Calculated properties

HSE06+SOC run on gamma-magnesium silver antimonide, conduction-band electrons finished: Seebeck coefficient (1e+18 cm⁻³ doping, 300 K) = -1 uV/K, Seebeck coefficient (1e+19 cm⁻³ doping, 300 K) = -1 uV/K, Seebeck coefficient (1e+20 cm⁻³ doping, 300 K) = -2 uV/K, Seebeck coefficient (1e+21 cm⁻³ doping, 300 K) = -7 uV/K
r2SCAN+SOC run on Ba₂LaTaO₆ (R3̄), holes in the valence band finished: Seebeck coefficient (1e+18 cm⁻³ doping, 300 K) = 780 uV/K, Seebeck coefficient (1e+19 cm⁻³ doping, 300 K) = 582 uV/K, Seebeck coefficient (1e+20 cm⁻³ doping, 300 K) = 384 uV/K, Seebeck coefficient (1e+21 cm⁻³ doping, 300 K) = 190 uV/K
HSE06+SOC run on hafnium oxide (Pca2₁), conduction-band electrons finished: Seebeck coefficient (1e+18 cm⁻³ doping, 300 K) = -679 uV/K, Seebeck coefficient (1e+19 cm⁻³ doping, 300 K) = -481 uV/K, Seebeck coefficient (1e+20 cm⁻³ doping, 300 K) = -287 uV/K, Seebeck coefficient (1e+21 cm⁻³ doping, 300 K) = -118 uV/K
HSE06+SOC run on ZnGa₂SiAs₄ (I4̄2m), holes in the valence band finished: Seebeck coefficient (1e+18 cm⁻³ doping, 300 K) = 433 uV/K, Seebeck coefficient (1e+19 cm⁻³ doping, 300 K) = 248 uV/K, Seebeck coefficient (1e+20 cm⁻³ doping, 300 K) = 106 uV/K, Seebeck coefficient (1e+21 cm⁻³ doping, 300 K) = 39 uV/K
r2SCAN+SOC run on cubic perovskite rubidium lead trichloride, conduction-band electrons finished: Seebeck coefficient (1e+18 cm⁻³ doping, 300 K) = -281 uV/K, Seebeck coefficient (1e+19 cm⁻³ doping, 300 K) = -114 uV/K, Seebeck coefficient (1e+20 cm⁻³ doping, 300 K) = -36 uV/K
HSE06+SOC run on CaRhIn4 (Pmma), holes finished: Seebeck coefficient (1e+18 cm⁻³ doping, 300 K) = 1 uV/K, Seebeck coefficient (1e+19 cm⁻³ doping, 300 K) = 1 uV/K, Seebeck coefficient (1e+20 cm⁻³ doping, 300 K) = 1 uV/K, Seebeck coefficient (1e+21 cm⁻³ doping, 300 K) = -1 uV/K
r2SCAN+SOC run on KSb₄F₁₃ (I4/m), holes in the valence band (remark: The holes are so heavy that they may hop rather than move in bands, which the calculation assumes) finished: Seebeck coefficient (1e+18 cm⁻³ doping, 300 K) = 724 uV/K, Seebeck coefficient (1e+19 cm⁻³ doping, 300 K) = 526 uV/K, Seebeck coefficient (1e+20 cm⁻³ doping, 300 K) = 328 uV/K, Seebeck coefficient (1e+21 cm⁻³ doping, 300 K) = 134 uV/K
r2SCAN+SOC run on Pt₂In₂O₇ (Fd3̄m), holes in the valence band finished: Seebeck coefficient (1e+18 cm⁻³ doping, 300 K) = 606 uV/K, Seebeck coefficient (1e+19 cm⁻³ doping, 300 K) = 408 uV/K, Seebeck coefficient (1e+20 cm⁻³ doping, 300 K) = 220 uV/K, Seebeck coefficient (1e+21 cm⁻³ doping, 300 K) = 91 uV/K
HSE06+SOC run on NaCl-type hafnium carbide, conduction-band electrons finished: Seebeck coefficient (1e+18 cm⁻³ doping, 300 K) = -10 uV/K, Seebeck coefficient (1e+19 cm⁻³ doping, 300 K) = -10 uV/K, Seebeck coefficient (1e+20 cm⁻³ doping, 300 K) = -10 uV/K, Seebeck coefficient (1e+21 cm⁻³ doping, 300 K) = -8 uV/K
r2SCAN+SOC run on magnesium metagermanate ilmenite, conduction-band electrons finished: Seebeck coefficient (1e+18 cm⁻³ doping, 300 K) = -362 uV/K, Seebeck coefficient (1e+19 cm⁻³ doping, 300 K) = -176 uV/K, Seebeck coefficient (1e+20 cm⁻³ doping, 300 K) = -51 uV/K
r2SCAN+SOC run on Cu₂ZrTeSe₂ (C2/m), conduction-band electrons (remark: The undoped crystal's own electrons and holes change the coefficient by 10 μV/K or more up to 10¹⁸ per cm³ at 300 K, up to 10¹⁹ at 600 K and up to 10²⁰ at 900 K, and the second set's often at heavier doping and lower temperature too. Those values, of which some even have their sign reversed, hang on the gap, and on giving electrons and holes the same relaxation time. r2SCAN usually makes a gap too narrow. HSE06 gives these bands a gap of 0.57 eV) finished: Seebeck coefficient (1e+18 cm⁻³ doping, 300 K) = -277 uV/K, Seebeck coefficient (1e+19 cm⁻³ doping, 300 K) = -292 uV/K, Seebeck coefficient (1e+20 cm⁻³ doping, 300 K) = -124 uV/K, Seebeck coefficient (1e+21 cm⁻³ doping, 300 K) = -10 uV/K
HSE06+SOC run on ZnTe (F-43m), holes finished: Seebeck coefficient (1e+18 cm⁻³ doping, 300 K) = 450 uV/K, Seebeck coefficient (1e+19 cm⁻³ doping, 300 K) = 257 uV/K, Seebeck coefficient (1e+20 cm⁻³ doping, 300 K) = 96 uV/K, Seebeck coefficient (1e+21 cm⁻³ doping, 300 K) = 28 uV/K
HSE06+SOC run on BaCaSn (Pnma), holes finished: Seebeck coefficient (1e+18 cm⁻³ doping, 300 K) = 537 uV/K, Seebeck coefficient (1e+19 cm⁻³ doping, 300 K) = 341 uV/K, Seebeck coefficient (1e+20 cm⁻³ doping, 300 K) = 156 uV/K, Seebeck coefficient (1e+21 cm⁻³ doping, 300 K) = 42 uV/K
HSE06+SOC run on Ge₄Te₃S (P2/c), holes in the valence band finished: Seebeck coefficient (1e+18 cm⁻³ doping, 300 K) = 326 uV/K, Seebeck coefficient (1e+19 cm⁻³ doping, 300 K) = 161 uV/K, Seebeck coefficient (1e+20 cm⁻³ doping, 300 K) = 111 uV/K, Seebeck coefficient (1e+21 cm⁻³ doping, 300 K) = 39 uV/K
HSE06+SOC run on BaLaGaS₄ (P2₁/m), holes in the valence band finished: Seebeck coefficient (1e+18 cm⁻³ doping, 300 K) = 530 uV/K, Seebeck coefficient (1e+19 cm⁻³ doping, 300 K) = 334 uV/K, Seebeck coefficient (1e+20 cm⁻³ doping, 300 K) = 154 uV/K, Seebeck coefficient (1e+21 cm⁻³ doping, 300 K) = 29 uV/K
HSE06+SOC run on Ba2HfTe2S2 (I4/mmm), holes finished: Seebeck coefficient (1e+18 cm⁻³ doping, 300 K) = 371 uV/K, Seebeck coefficient (1e+19 cm⁻³ doping, 300 K) = 194 uV/K, Seebeck coefficient (1e+20 cm⁻³ doping, 300 K) = 82 uV/K, Seebeck coefficient (1e+21 cm⁻³ doping, 300 K) = 25 uV/K
HSE06+SOC run on AlV₃O₉ (C2/c), holes in the valence band (remark: The holes are so heavy that they may hop rather than move in bands, which the calculation assumes) finished: Seebeck coefficient (1e+18 cm⁻³ doping, 300 K) = 765 uV/K, Seebeck coefficient (1e+19 cm⁻³ doping, 300 K) = 567 uV/K, Seebeck coefficient (1e+20 cm⁻³ doping, 300 K) = 367 uV/K, Seebeck coefficient (1e+21 cm⁻³ doping, 300 K) = 160 uV/K
r2SCAN+SOC run on elpasolite Cs₂NaYBr₆ (Fm3̄m), holes in the valence band finished: Seebeck coefficient (1e+18 cm⁻³ doping, 300 K) = 655 uV/K, Seebeck coefficient (1e+19 cm⁻³ doping, 300 K) = 457 uV/K, Seebeck coefficient (1e+20 cm⁻³ doping, 300 K) = 268 uV/K, Seebeck coefficient (1e+21 cm⁻³ doping, 300 K) = 112 uV/K
HSE06+SOC run on LaTa₃O₉ (P2₁/m), holes in the valence band (remark: The holes are so heavy that they may hop rather than move in bands, which the calculation assumes) finished: Seebeck coefficient (1e+18 cm⁻³ doping, 300 K) = 746 uV/K, Seebeck coefficient (1e+19 cm⁻³ doping, 300 K) = 548 uV/K, Seebeck coefficient (1e+20 cm⁻³ doping, 300 K) = 350 uV/K, Seebeck coefficient (1e+21 cm⁻³ doping, 300 K) = 154 uV/K
r2SCAN+SOC run on HgCd₄O₅ (C2/m), holes in the valence band (remark: The undoped crystal's own electrons and holes change the coefficient by 10 μV/K or more up to 10²¹ per cm³ at 300 K, up to 10²¹ at 600 K and up to 10²¹ at 900 K, and the second set's often at heavier doping and lower temperature too. Those values hang on the overlap, and on giving electrons and holes the same relaxation time. r2SCAN can close a real gap) finished: Seebeck coefficient (1e+18 cm⁻³ doping, 300 K) = 37 uV/K, Seebeck coefficient (1e+19 cm⁻³ doping, 300 K) = 40 uV/K, Seebeck coefficient (1e+20 cm⁻³ doping, 300 K) = 63 uV/K, Seebeck coefficient (1e+21 cm⁻³ doping, 300 K) = 110 uV/K
r2SCAN+SOC run on Sc₃InS₆ (R3), conduction-band electrons finished: Seebeck coefficient (1e+18 cm⁻³ doping, 300 K) = -616 uV/K, Seebeck coefficient (1e+19 cm⁻³ doping, 300 K) = -418 uV/K, Seebeck coefficient (1e+20 cm⁻³ doping, 300 K) = -227 uV/K, Seebeck coefficient (1e+21 cm⁻³ doping, 300 K) = -73 uV/K
HSE06+SOC run on MgBeSi₂P₄ (I4̄), holes in the valence band finished: Seebeck coefficient (1e+18 cm⁻³ doping, 300 K) = 589 uV/K, Seebeck coefficient (1e+19 cm⁻³ doping, 300 K) = 393 uV/K, Seebeck coefficient (1e+20 cm⁻³ doping, 300 K) = 210 uV/K, Seebeck coefficient (1e+21 cm⁻³ doping, 300 K) = 75 uV/K
r2SCAN+SOC run on Pt5AlP (P4/mmm), holes (remark: The undoped crystal's own electrons and holes change the coefficient by 10 μV/K or more up to 10²⁰ per cm³ at 300 K, up to 10²¹ at 600 K and up to 10²¹ at 900 K, and the second set's often at heavier doping and lower temperature too. Those values, of which some even have their sign reversed, hang on the overlap, and on giving electrons and holes the same relaxation time. r2SCAN can close a real gap. HSE06 gives these bands no gap) finished: Seebeck coefficient (1e+18 cm⁻³ doping, 300 K) = -2 uV/K, Seebeck coefficient (1e+19 cm⁻³ doping, 300 K) = -2 uV/K, Seebeck coefficient (1e+20 cm⁻³ doping, 300 K) = -1 uV/K, Seebeck coefficient (1e+21 cm⁻³ doping, 300 K) = 6 uV/K
HSE06+SOC run on cubic scandium fluoride, holes in the valence band finished: Seebeck coefficient (1e+18 cm⁻³ doping, 300 K) = 819 uV/K, Seebeck coefficient (1e+19 cm⁻³ doping, 300 K) = 621 uV/K, Seebeck coefficient (1e+20 cm⁻³ doping, 300 K) = 423 uV/K, Seebeck coefficient (1e+21 cm⁻³ doping, 300 K) = 228 uV/K